Ag3As (space group Pmm2), +1% biaxial strain in the (001) plane by optB86b-vdW → average volume per atom 17.8 Å^3/atom
TlCuO (space group Pmmm) by MACE-MPA-0 (machine-learned potential) → ΔEf -0.53 eV atom⁻¹
Na4SSe (space group P4/mmm) by PBE0@PBE → calculated energy band gap 3.88 eV
InGaO3 (space group R3c) by PBE0@PBE → calculated minimum direct band gap 4.054 eV [observed: InGaO3 (β-Ga2O3 type, C2/m): band gap 3.3 eV (approximate)]
Ti2CN (space group P4/mmm) by PBE → average volume per atom 9.9 Å^3/atom
In3P2As (space group Cc), -1% uniaxial strain along [001] by PBEsol → lattice parameter along the a axis 7.270 Å, b 12.66 Å, cell parameter along the c axis 7.203 Å, mass per unit volume 5.100 g/cc, avg. NN distance rNN 2.554 Å, minimum distance from In to its nearest neighbors 2.541 Å
Au2HgInSn (space group P-6m2) by MACE-MPA-0 (machine-learned potential) → elastic stiffness c44 10.38 GPa
GaAlPSb (space group R3m) by HSE06@PBE → calculated minimum direct band gap 0.886 eV